According to HSE06 ΔSCF on r2SCAN geometries, an In atom (with a share of the trapped electrons; neighbours O at 2.10, 2.14, 2.20 and 2.43 Å; nearest metal Zn at 2.76 Å; 3.35 Å from the defect) at an O vacancy holding one H (charge -1; as H on metal; the missing O was bonded to 1 In, 1 Ga and 2 Zn; nearest metals Zn at 1.9 Å, Zn at 1.9 Å, In at 2.5 Å, Ga at 2.9 Å and In at 3.4 Å) in amorphous InGaZnO_x (In/Ga/Zn molar ratio 1/1/2) (remark: not checked against measurements; a learned potential made the glass; it may ionize in a larger cell; metals trap two of the electrons, and in HSE06 such forms are almost never as stable as charge +1; includes a lasting rearrangement of the glass; without the cell's charged background, about 0.2 eV higher per unit of positive charge) has a core-electron binding energy shift ΔCEBE of In 3d from the In mean in the defect-free film of -0.62 eV. At the r2SCAN with HSE06 band edges + a polaron self-interaction correction level, interstitial Ti in ZnInGaO4 (R3m) (remark: a lower state may be missing; less sure for a partly filled d or f shell; an unsure finite-size correction; the host's gap may be too narrow; the guest may have taken a host atom's site) shows a (+4/+3) thermodynamic transition level above the valence band edge of 2.07 eV and a (+4/+3) thermodynamic transition level below the conduction band edge of 0.96 eV. According to transition-state theory on ωB97M-V//r2SCAN+rVV10 with a CCSD(T) cluster correction, the reaction Si-H* + SiH3(NiPr2) → Si-SiH3* + HNiPr2 (ligand exchange on a hydrogen-ended surface) on Si(100)-(2×1)-H with singly H-terminated dimer atoms (1.18 nm² cell) (remark: not checked against measurements) has a log10 of the rate constant in s⁻¹ from the adsorbed state at 100 °C of -3.8, a log10 of the rate constant in s⁻¹ from the adsorbed state at 200 °C of -0.4, a log10 of the rate constant in s⁻¹ from the adsorbed state at 300 °C of 1.8 and a log10 of the rate constant in s⁻¹ from the adsorbed state at 400 °C of 3.3. At the r2SCAN + spin-orbit coupling level, orthorhombic HfRhGe (Pnma) (r2SCAN structure, axes b < a < c) shows a ballistic conductance per unit area across the (001) plane of 0.464 ×10¹⁵ S/m², a ballistic conductance per unit area across the (100) plane of 0.364 ×10¹⁵ S/m², a ballistic conductance per unit area across the (010) plane of 0.441 ×10¹⁵ S/m², a ballistic conductance per unit area across the (110) plane of 0.427 ×10¹⁵ S/m², a ballistic conductance per unit area across the (101) plane of 0.428 ×10¹⁵ S/m² and a ballistic conductance per unit area across the (011) plane of 0.463 ×10¹⁵ S/m². At the LAK on r2SCAN geometries level, a Ga atom (neighbours O at 1.85, 1.86 and 1.90 Å; nearest metal In at 3.03 Å; 1.81 Å from the defect) with the most spin in its sphere at an O vacancy (charge +1; the missing O was bonded to 2 In, 1 Ga and 1 Zn; nearest metals Ga at 1.8 Å, In at 2.2 Å, In at 2.6 Å, Zn at 2.7 Å and Ga at 3.7 Å) in amorphous In-Ga-Zn oxide (In:Ga:Zn = 3:1:2) (remark: a learned potential made the glass; it may ionize in a larger cell; this form is never the stable one in HSE06) shows a N_s↑ − N_s↓ in the atom's PAW sphere of 0.138 electrons, an on-site p spin magnetisation within the PAW radius of 0.109 electrons and an atomic d spin population ρ_d within the PAW radius of 0.001 electrons. At the PBE0-D3(BJ)//ωB97X-D3(BJ) level, gaseous Zr(OH)2 (name: dihydroxozirconium) (remark: not checked against measurements; a ground state's spin is unsure) shows an adiabatic ionization energy (AIE) of 6.12 eV, a vertical electron affinity of 0.41 eV and an EA (adiabatic) of 0.45 eV. According to transition-state theory on rev-vdW-DF2//r2SCAN+rVV10, HfCl4 adsorbed on a full inhibitor layer of C6H6 (bound by C6H6 → C6H6*; 2.5 per nm²), less one molecule per cell, on bare Ru(0001) surface (1.57 nm² cell, gas at 10 Pa) (remark: not checked against measurements; the inhibitors move aside, over an unknown barrier; with estimated vibrations) has a log₁₀ of the equilibrium fractional surface coverage of the undissociated molecule at 250 °C, reactions excluded of 0.0. At the LDA on r2SCAN+rVV10 geometries level, an m-HfO₂ (001) slab in vacuum (P21/c, 6 cation layers) (at +3% biaxial strain, bare) (remark: not checked against measurements) shows an E_surf (mean of both faces, relative to the equally strained crystal) of 1.9 J/m^2, an E_rel (ref. bulk m-phase, P21/c, at zero strain) of 685.5 meV per cation, an E_bulk(parent crystal, same strain) − E_bulk(monoclinic P21/c, unstrained) of 118.1 meV per cation and a magnitude of the vacuum-level step across the film of 0.00 eV. According to LAK on r2SCAN geometries, an O atom (bonded to 2 In and 1 Ga at 1.82 to 2.16 Å) in amorphous InGaZnO_x (In/Ga/Zn molar ratio 1/2/1) (defect-free, quenched sample 1) (remark: such values missed their lab check; a learned potential made the glass) has a ¹⁷O quadrupole coupling C_Q (eQV_zz/h) of 4.42 MHz. According to r2SCAN+rVV10, a Ru atom (in C10H9Ru; bonded to 8 C, and to 2 Al and 2 Ru of the surface) of reacted RuCp2 (split into C10H9Ru (on Al and Ru) and H (on Ru)) on clean RuAl(110) surface (coverage 1.00 per nm²) (remark: other products may be lower) has a height along the surface normal, measured from the adsorbate-free slab's topmost heavy atom of 2.3 Å. According to r2SCAN-D4//ωB97X-D3(BJ), gaseous N(OH) (name: hydroxonitrogen) (remark: the singlet is spin-contaminated, so the true gap may differ much) has an E(singlet) − E(triplet) of 0.38 eV. At the r2SCAN with HSE06 band edges level, interstitial Cl in HfSiO4 (I41/amd) (in the growth that favours it most, with chemical potentials relative to the elements of -1.2 eV for Cl) (remark: a lower state may be missing; the guest may have taken a host atom's site; not checked against measurements) shows an E_form at the VBM (q = -3) of 21.93 eV. At the rev-vdW-DF2 level, the band of the wag of SH2 bonded to Zn (the lower in wavenumber of 2 such; 3 modes per cell) on zinc-blende ZnS(110) with 1 ML of H₂S (one per surface Zn), one-third dissociated into SH and H (1.2 nm² cell) shows a harmonic band position averaged over modes with intensities as weights of 510 cm-1. According to LAK on r2SCAN+rVV10 geometries, 2H-MoSe₂ (P63/mmc) substitutionally doped with arsenic to 3.2×10²⁰ cm⁻³ (1% of the selenium sites) (bulk layered crystal, periodic array of neutral dopants, at the undoped r2SCAN+rVV10 lattice, no spin-orbit coupling) (remark: not checked against measurements) has a number of free holes per dopant atom of 1. According to B2GP-PLYP-D3(BJ)//ωB97X-D3(BJ), the gas-phase dissociative ionization e⁻ + ZnCpMe → ZnCp + CH3⁺ + 2 e⁻ (remark: not checked against measurements) has a thermodynamic energy threshold E_thr at 0 K of 12.75 eV. At the hybrid DFT (HSE06) level, interstitial Mo in Pb2ZrTiO6 (R3m) (remark: a lower state may be missing; less sure for a partly filled d or f shell; an unsure finite-size correction; the host's gap is unsure; this method missed its lab check) shows a (+6/+4) thermodynamic transition level above the valence band edge of 1.58 eV and a (+6/+4) thermodynamic transition level below the conduction band edge of 2.35 eV. According to DFT (r2SCAN), a Ga atom (bonded to 5 O; to 6 O without the defect; 2.42 Å from the defect) at an O vacancy holding one H (charge +1; as H on metal; the missing O was bonded to 1 In and 3 Ga; nearest metals Ga at 2.1 Å, Ga at 2.1 Å, In at 2.2 Å, Ga at 2.4 Å and Ga at 3.2 Å) in a-In-Ga-O (cation ratio In:Ga = 1:2) (remark: not checked against measurements; a learned potential made the glass; without the cell's charged background, about 0.2 eV higher per unit of positive charge; with the core hole its sign may differ) has an initial-state contribution to the Ga 1s binding energy shift from the average over Ga atoms in the defect-free film of 0.34 eV and a ΔE_B(Ga 1s, initial state) with respect to the same site in the defect-free cell of 0.28 eV. According to r2SCAN+rVV10, O-deficient, Ga-doped monoclinic Hf₀.₅Zr₀.₅O₂ (P21/c), 18.8% of cation sites holding Ga and 4.69% of O sites empty for charge neutrality (stress-free, one quasi-random Hf13Zr13Ga6O61 cell) has an effective coordination number of O of 3.2 and an average bond distance of O to its bonded neighbors of 2.084 Å. At the LC-ωPBE-D3(BJ)/SMD//B3LYP-D4 level, the aqueous cleavage of the Si-Br bond of Si(SiH3)3-Br (a cluster model of silicon after a halogen's etch) by HF2⁻ (3 further explicit waters, etchant at 1 mol/L, associative path) (remark: this method missed its lab check; rough, as its top isn't a saddle) shows a Δ‡G at 25 °C (greatest increase from the reactants or any preceding local minimum) of 50.4 kJ/mol and a log₁₀(k_TST/s⁻¹) per bond (25 °C, [etchant] = 1 M) of 4.0. According to r2SCAN+rVV10//rev-vdW-DF2, the reaction Ni(iPr-amd)2(g) + 4 SiH2I2(g) → NiSi2(s) + 2 CH3CH(CH3)NC(CH3)NC(CH3)CH3(g) + 2 SiI4(g) + 5 H2(g) (iPr-amd: N,N'-diisopropylacetamidinate) (remark: this method missed its lab check, putting depositions too far uphill) has an electronic reaction energy ΔE_r of -0.28 eV, a Gibbs free energy of reaction at 200 °C and 1 bar partial pressure of each gas of -3.01 eV, a Gibbs free energy of reaction at 300 °C and 1 bar partial pressure of each gas of -3.48 eV and a Gibbs free energy of reaction at 400 °C and 1 bar partial pressure of each gas of -3.97 eV. According to DFT (r2SCAN), an O vacancy (charge +1; the missing O was bonded to 1 In and 2 Ga; nearest metals Ga at 1.8 Å, Ga at 2.0 Å, In at 2.1 Å, Ga at 3.6 Å and Ga at 3.6 Å) in amorphous In-Ga oxide (In:Ga = 1:5) (remark: not checked against measurements; a learned potential made the glass; this form is never the stable one in HSE06) has a standard deviation of the full EPR spectrum due to In, Ga and H hyperfine splittings of 91.3 mT, a square root of the second central moment of the full EPR spectrum due to In, Ga and H hyperfine interactions without the nucleus contributing most of 54.1 mT and a spin participation ratio (as a fraction of a cell of about 180 atoms) of 0.039. According to DFT (r2SCAN), N on Si's site at the stacking fault on (110) in WSi2 (I4/mmm) (with a shift of 1/4[1-11]) has a Bader charge of N at the site nearest the fault plane of -1.78 e, a distance between nitrogen and its closest atom, for N on the site nearest the fault plane of 1.724 Å, a net atomic charge of N from Bader analysis, far from the fault of -1.84 e, a distance between N and its closest neighboring atom, far from the fault of 1.753 Å and a V_rel (far from the fault) of -1.1 Å^3. At the r2SCAN+rVV10 level, one Ar atom in vitreous Al₃O₃N (at one cell's bottleneck, in a ring of 5 Al, 1 N and 4 O atoms, centred 0.71 Å from the nearest atom of the undisturbed glass, closest contact Ar to Al 2.36 Å, at the transition state) (remark: a learned potential made the glass; bonds of the glass change; one of the path's saddles is unconfirmed, so the barrier may be too low) shows a QTAIM charge of Ar of -0.08 e, a maximum atomic displacement of the glass of 2.04 Å and a strain energy E_strain of the host glass of 3.00 eV. According to hybrid DFT (HSE06), interstitial H near the SiO₂/GaN(11̄00) interface (5.7 Å into the GaN from interface 1, bonded to 1 Ga + 1 N at charge +1, bonded to 3 Ga at charge -1) (remark: one site in one model; the H stays a proton, with its electrons on the stack's own atoms; this method missed its lab check) has a defect effective U parameter centered on charge state 0 of -1.17 eV.